Simulation summary

Q: What does r²SCAN give for antiperovskite manganese copper nitride (Pm3̄m)?
A: The magnetisation with spins free to turn is 1.22 T and the lead of the lowest order, collinear or not, over parallel spins is 45 meV per magnetic atom.